Computed values

Q: What does r2SCAN+U give for K$_{2}$NaMoO$_{4}$ (space group I$\bar{4}$)?
A: The d$_{NN}$(Mo–O) is 1.84 angstrom, the d$_{NN}$(Na–O) is 2.27 angstrom and the d$_{NN}$(K–O) is 2.63 angstrom.

Q: What does r2SCAN give for NiPt$_{5}$Sb (space group P4/mmm)?
A: The d$_{NN}$(Pt–Sb) is 2.70 angstrom and the d$_{NN}$(Ni–Pt) is 2.74 angstrom.

Task: estimate the r2SCAN+U result for Co2CrV3(PO4)6 (space group P1).
Answer: d$_{NN}$(P–O) 1.50 angstrom, d$_{NN}$(V–O) 1.85 angstrom, d$_{NN}$(Cr–O) 1.92 angstrom and d$_{NN}$(Co–O) 2.12 angstrom

Q: What does r2SCAN give for phenakite-type Be$_{2}$GeO$_{4}$?
A: The d$_{NN}$(Be–O) is 1.62 angstrom and the d$_{NN}$(Ge–O) is 1.75 angstrom.

Q: What does r2SCAN give for Hf$_{2}$TiNi$_{4}$As$_{4}$ (space group Pm)?
A: The d$_{NN}$(Ni–As) is 2.32 angstrom, the d$_{NN}$(Hf–As) is 2.59 angstrom and the d$_{NN}$(Ti–As) is 2.65 angstrom.

Q: What does r2SCAN give for Mg$_{2}$ZnNpO$_{6}$ (space group R3)?
A: The d$_{NN}$(Mg–O) is 2.03 angstrom, the d$_{NN}$(Zn–O) is 2.05 angstrom and the d$_{NN}$(Np–O) is 2.06 angstrom.

Task: estimate the r2SCAN result for Sc$_{3}$MgO (space group Cmcm).
Answer: d$_{NN}$(Sc–O) 2.24 angstrom and d$_{NN}$(Sc–Mg) 3.01 angstrom

Task: estimate the r2SCAN result for La$_{2}$Y$_{2}$Ge$_{2}$O (space group I4/mmm).
Answer: d$_{NN}$(Y–O) 2.28 angstrom, d$_{NN}$(La–O) 2.95 angstrom and d$_{NN}$(Y–Ge) 3.10 angstrom